[LDA] Li2Ba2PAs (P-6m2): elastic-constant Debye temperature TD = 303.3 K
[PBEsol] Cu2LuLaO2S2 (P4mm): elastic-constant Debye temperature TD = 280.6 K
[PET-MAD-S 1.6 (machine-learned potential)] Pt2Rb3CsH4 (Amm2): elastic-constant Debye temperature TD = 155.0 K
[PBEsol] CaIn4Bi2 (C2/m): elastic-constant Debye temperature TD = 132.9 K
[PBEsol] Re2WTaP4 (Fmm2): elastic-constant Debye temperature TD = 381.6 K
[PBEsol] Pd5NiGeSi2 (Amm2): elastic-constant Debye temperature TD = 318.7 K
[SevenNet-l3i5 (machine-learned potential)] Ta2LiKO6 (Fm-3m): elastic-constant Debye temperature TD = 572.5 K
[LDA+U] MoSrS4 (I41/a): elastic-constant Debye temperature TD = 206.0 K
[PBEsol] Ga6PSb5 (Pmm2): elastic-constant Debye temperature TD = 268.4 K
[GFN1-xTB (tight binding)] HfSi3C4 (Amm2): elastic-constant Debye temperature TD = 547.8 K
[HSE06] Ni4YGe (Cmmm): elastic-constant Debye temperature TD = 403.8 K
[r2SCAN] YInS2 (R-3m): elastic-constant Debye temperature TD = 274.7 K